Computed values

| compound | space group | case | functional | average surface stress (fxx + fyy)/2 (positive in tension) [N/m] |
|---|---|---|---|---|
| Y3P2Se | P-3m1 | (10-12) surface, ending in Y over YP2Se | r2SCAN | 1.4 |
| Ni7PdSi8 | P-1 | (-111) surface, ending in NiPdSi2 over 2 Ni | r2SCAN | 1.7 |
| BaAg2Ge2 | I4/mmm | (001) surface, ending in half a plane of Ag over Ge | r2SCAN | -0.8 |
| uranium nickel germanide (UNi2Ge2) | I4/mmm | (1 0 3) face, outermost layer Ni, subsurface Ge | r2SCAN | -0.1 |
| barium hafnium oxide (Ba2HfO4) | I4/mmm | (0 0 1) face, outermost layer O, subsurface Ba | r2SCAN | 1.6 |
| SrPdSi | P213 | (100) surface, ending in Si over Sr | r2SCAN | 0.7 |
| Mn-Au compound MnAu2 | I4/mmm | (0 0 1) face, outermost layer Au, subsurface Mn | r2SCAN | 1.9 |
| IMo3S3(10-11) surface | R-3 | outermost layer S, subsurface I | r2SCAN | 0.2 |
| rock-salt InSe(1 1 1) surface | - | outermost layer half a plane of In, subsurface Se | r2SCAN | 1.2 |
| scandium hafnium nitride (Sc5HfN4) | C2/m | (1 0 0) face, outermost layer Sc2N, subsurface ScHfN2 | r2SCAN | 1.8 |
| silver cadmium indium sulfide (AgCd2InS4) | I-42m | (1 0 1) face, outermost layer half a plane of Ag, subsurface S | r2SCAN+rVV10 | -0.1 |
| europium aluminum phosphide (Eu3Al2P4) | C2/c | (1 1 0) face, outermost layer AlP, subsurface Eu | r2SCAN | 0.8 |